First-principles data

With HSE06-D3//r²SCAN+rVV10, we obtain for SiMe3Cl adsorbed on hydroxylated monoclinic ZrO2(-111), with 4.5 bridging OH per nm² (coverage 0.75 per nm², reacted: split into SiC3H9 (on O) and Cl (on Zr), 1 Si-Cl bond opened) (remark: not checked against measurements; other products may be lower) a reactive adsorption energy from the gas (negative if exothermic) of -2.18 eV.
With vdW-DF2, we obtain for SnCl$_{4}$ on unpassivated, bare Ru(0001) (coverage 0.99 per nm², reacted: split into Sn (on Ru) and 4 × Cl (on Ru), 4 Sn-Cl bonds opened) (remark: the same calculation in r2SCAN+rVV10 missed its lab check) a reactive adsorption energy from the gas (negative if exothermic) of -4.97 eV.
With HSE06-D3//r²SCAN+rVV10, we obtain for F2 adsorbed on bare Ge(100), with buckled dimers (p(2×2)) (coverage 0.78 per nm², reacted: split into 2 × F (on Ge), 1 F-F bond opened) (remark: the same calculation in r2SCAN+rVV10 missed its lab check) a reactive adsorption energy from the gas (negative if exothermic) of -7.45 eV.
Calculations on Br$_{2}$ on a clean silicon (100) surface, p(2×2) reconstruction with asymmetric (buckled) dimers (coverage 0.85 per nm², reacted: split into 2 × Br (on Si), 1 Br-Br bond opened) with rev-vdW-DF2//r²SCAN+rVV10 (remark: the same calculation in r2SCAN+rVV10 missed its lab check) yield a reactive adsorption energy from the gas (negative if exothermic) of -4.51 eV.
Calculations on HCl(ads) on bare monoclinic-phase HfO$_{2}$($\bar{1}$11) (coverage 0.76 per nm², reacted: split into Cl (on Hf) and H (on O), 1 Cl-H bond opened) with r²SCAN+rVV10 (remark: not checked against measurements) yield a reactive adsorption energy from the gas (negative if exothermic) of -2.21 eV.
Calculations on CF$_{3}$ on H-terminated Si$_{0.5}$Ge$_{0.5}$(100)-(2×1), with one H per dimer atom (coverage 0.82 per nm², reacted: CHF3 (with H from the surface, unbound)) with HSE06-D3//r²SCAN+rVV10 (remark: not checked against measurements; one random arrangement of the alloy; other products may be lower) yield a reactive adsorption energy from the gas (negative if exothermic) of -1.71 eV.
With vdW-DF2, we obtain for WF6 adsorbed on bare θ-TaN(0001), ending in Ta (coverage 1.12 per nm², reacted: split into WF4 (on Ta) and 2 × F (on Ta), 2 W-F bonds opened) (remark: the same calculation in r2SCAN+rVV10 missed its lab check; the surface is metastable, as it has a lower form; other products may be lower) a reactive adsorption energy from the gas (negative if exothermic) of -5.69 eV.
Calculations on H2O2 adsorbed on chlorinated rutile TiO2(110), with 2.6 terminal Cl and 2.6 bridging Cl per nm² (coverage 0.87 per nm², reacted: split into OH (on Ti) and OH (on Cl), 1 O-O bond opened) with ωB97M-V//r²SCAN+rVV10 (remark: not checked against measurements; depends on the slab's thickness; other products may be lower) yield a reactive adsorption energy from the gas (negative if exothermic) of -2.13 eV.
With HSE06-D3//r²SCAN+rVV10, we obtain for Ga(CH3)3 adsorbed on the clean GaAs(110) surface (coverage 0.74 per nm², reacted: split into GaC2H6 (on As) and CH3 (on Ga), 1 Ga-C bond opened) (remark: the same calculation in r2SCAN+rVV10 missed its lab check; other products may be lower) a reactive adsorption energy from the gas (negative if exothermic) of -1.63 eV.
With r²SCAN+rVV10, we obtain for Cr(CO)$_{6}$/NiAl(110), clean surface (coverage 1.08 per nm², reacted: split into CrC5O5 (on Al and Ni) and CO (on Ni), 1 Cr-C and 1 C-O bonds opened and 1 Cr-O bond formed) (remark: this method missed its lab check; other products may be lower) a reactive adsorption energy from the gas (negative if exothermic) of -1.89 eV.
Calculations on SiH$_{2}$Cl$_{2}$ on the unhydroxylated, clean rutile SnO$_{2}$(110) slab (coverage 0.78 per nm², reacted: split into SiHCl2 (on O) and H (on O), 1 Si-H bond opened) with rev-vdW-DF2//r²SCAN+rVV10 (remark: not checked against measurements; electrons probably enter the slab's conduction band, so it's sensitive to the cell and method; depends on the slab's thickness; other products may be lower) yield a reactive adsorption energy from the gas (negative if exothermic) of -3.73 eV.
With vdW-DF2, we obtain for BF$_{3}$/CoSi$_{2}$(111), clean surface, Si-Co-Si trilayer termination (coverage 0.91 per nm², reacted: split into BF2 (on Co) and F (on Si), 1 B-F bond opened) (remark: not checked against measurements; other products may be lower) a reactive adsorption energy from the gas (negative if exothermic) of 0.03 eV.
Calculations on WF$_{6}$/hydroxylated bixbyite In$_{2}$O$_{3}$(111), bridging OH density 3.4 nm⁻² (coverage 0.56 per nm², reacted: split into WF5 (on O) and F (on In), 1 W-F bond opened) with r²SCAN+rVV10 (remark: not checked against measurements; other products may be lower) yield a reactive adsorption energy from the gas (negative if exothermic) of -2.57 eV.
Calculations on Mo(NtBu)2(NMe2)2 adsorbed on bare Mo(110) (coverage 0.65 per nm², reacted: split into MoC10H24N3 (on Mo) and C2H6N (on Mo), 1 Mo-N bond opened) with rev-vdW-DF2 (remark: the same calculation in r2SCAN+rVV10 missed its lab check; other products may be lower) yield a reactive adsorption energy from the gas (negative if exothermic) of -5.27 eV.
With r²SCAN+rVV10, we obtain for HI/RuAl(110), clean surface (coverage 1.00 per nm², reacted: split into I (on Ru) and H (on Ru), 1 I-H bond opened) (remark: this method missed its lab check; other products may be lower) a reactive adsorption energy from the gas (negative if exothermic) of -3.14 eV.
Calculations on ZnMe2 adsorbed on bare Rh(111) (coverage 1.01 per nm², reacted: split into ZnCH3 (on Rh) and CH3 (on Rh), 1 Zn-C bond opened) with r²SCAN+rVV10 (remark: this method missed its lab check) yield a reactive adsorption energy from the gas (negative if exothermic) of -2.28 eV.
With RPBE-D3//r²SCAN+rVV10, we obtain for SiH3(NMe2) adsorbed on fluorinated wurtzite ZnO(10-10), with 11.9 F per nm² (coverage 0.75 per nm², reacted: split into SiC2H8N (on O) and H (on Zn), 1 Si-H bond opened) (remark: not checked against measurements; the surface is metastable, as it has a lower form; other products may be lower) a reactive adsorption energy from the gas (negative if exothermic) of -1.20 eV.
With rev-vdW-DF2, we obtain for SiH(NMe2)3 adsorbed on bare Pt(111) (coverage 0.94 per nm², reacted: split into SiC6H18N3 (on Pt) and H (on Pt), 1 Si-H bond opened) (remark: the same calculation in r2SCAN+rVV10 missed its lab check; other products may be lower) a reactive adsorption energy from the gas (negative if exothermic) of -2.99 eV.
Calculations on SiH$_{3}$Cl on unpassivated, bare W(110) (coverage 0.88 per nm², reacted: split into SiH3 (on W) and Cl (on W), 1 Si-Cl bond opened) with vdW-DF2 (remark: the same calculation in r2SCAN+rVV10 missed its lab check; other products may be lower) yield a reactive adsorption energy from the gas (negative if exothermic) of -2.23 eV.
With rev-vdW-DF2//r²SCAN+rVV10, we obtain for HBr/MgO(100), clean surface (coverage 0.71 per nm², reacted: split into Br (on Mg) and H (on O), 1 Br-H bond opened) (remark: not checked against measurements; other products may be lower) a reactive adsorption energy from the gas (negative if exothermic) of -1.27 eV.
Calculations on acetylacetone (enol) adsorbed on bare β-Ga2O3(010) (coverage 0.73 per nm², reacted: split into C5H7O2 (on Ga) and H (on O), 1 O-H bond opened) with ωB97M-V//r²SCAN+rVV10 (remark: the surface is metastable, as it has a lower form; other products may be lower) yield a reactive adsorption energy from the gas (negative if exothermic) of -3.41 eV.
Calculations on F$_{2}$ adsorbed on non-crystalline SiO$_{2}$ after drying, with strained, exposed Si atoms and 1.4 free OH per square nanometre (coverage 0.69 per nm², reacted: split into 2 × F (on Si), 1 F-F bond opened) with HSE06-D3//r²SCAN+rVV10 (remark: the same calculation in r2SCAN+rVV10 missed its lab check; one small patch, and a learned potential made the glass; the surface is metastable, as it has a lower form; other products may be lower) yield a reactive adsorption energy from the gas (negative if exothermic) of -6.11 eV.
Calculations on HfI$_{4}$/α-Al$_{2}$O$_{3}$(0001) (clean surface) (coverage 0.73 per nm², reacted: split into HfI3 (on Al and O) and I (on Al), 1 Hf-I bond opened) with rev-vdW-DF2//r²SCAN+rVV10 (remark: not checked against measurements; other products may be lower) yield a reactive adsorption energy from the gas (negative if exothermic) of -4.78 eV.
Calculations on AlMe3 adsorbed on bare β-Si3N4(10-10) (coverage 0.76 per nm², reacted: split into AlCH3 (on N) and 2 × CH3 (on Si), 2 Al-C bonds opened) with RPBE-D3//r²SCAN+rVV10 (remark: not checked against measurements; counts from the monomer, though the vapour can be largely dimers) yield a reactive adsorption energy from the gas (negative if exothermic) of -7.65 eV.